Simulation summary

adsorbed titanium atom on freestanding single-layer MoS2 (2H phase) under a biaxial tensile strain of 4% by rev-vdW-DF2 (remark: not checked against measurements) => binding energy of the free neutral atom to the sheet (positive if bound) 3.90 eV